Calculated properties

HSE06 hybrid DFT run on Na₃Mn₃CrS₈ (sodium manganese chromium sulfide) in R3̄m finished: theoretical energy gap = 0.00 eV
r2SCAN meta-GGA run on intermetallic Sc₄CoNi₂Cu in R3̄m finished: theoretical energy gap = 0.00 eV
HSE06 hybrid DFT run on La₅Os₂O₁₂ (lanthanum osmium oxide) in C2/m finished: theoretical energy gap = 1.25 eV
HSE06 hybrid DFT run on CaAl₂Si₆O₁₆·5H₂O in P2₁ finished: theoretical energy gap = 7.09 eV